Simulation summary

At the r²SCAN+rVV10 level, a film of Li$_3$Sb (110) on Li$_2$S (110) shows a work of separation of 0.515 J/m², a shortest distance across of 2.44 Å and an interface dipole of 0.722 eV.

At the r²SCAN+rVV10 level, a film of CdTe (111)B on SnSe (100) (Pnma) shows a work of separation of 0.226 J/m², a shortest distance across of 3.52 Å and an interface dipole of -0.0199 eV.

According to r²SCAN+rVV10, Pn-3m Cu2O(110) on P4/mmm K2PdCl4(201) has a work of separation of 0.637 J/m², a shortest distance across of 2.13 Å and an interface dipole of 0.224 eV.

According to r²SCAN+rVV10, a film of LiTl (110) on LaPd$_3$ (110) has a work of separation of 2.25 J/m², a shortest distance across of 2.56 Å and a contact potential of -0.576 eV.

According to r²SCAN+rVV10, a film of ZnF$_2$ (100) on Te$_2$O$_5$ (001), coincidence cell 3 has a work of separation of 1.04 J/m², a shortest distance across of 1.93 Å and an interface dipole of 0.438 eV.

At the r²SCAN+rVV10 level, a film of GaAs (100) on ZnGeAs$_2$ (100), coincidence cell 2 shows a work of separation of 2.08 J/m², a shortest distance across of 2.41 Å and an interface dipole of 0.169 eV.

According to r²SCAN+rVV10, a film of Nb$_2$B$_3$ (010) on RbTmO$_2$ (10$\bar{1}$4) (remark: this method failed a lab check: work of separation) has a work of separation of 1.07 J/m².

At the r²SCAN+rVV10 level, a film of hexagonal Co (0001) on hexagonal GaN (0001)B, coincidence cell 2 (remark: this method failed a lab check: work of separation) shows a work of separation of 2.78 J/m².